First-principles data

r2SCAN+D3(BJ) run on ZrSeTe (P2_1/m, No. 11) finished: closest interatomic contact involving zirconium = 2.679 Å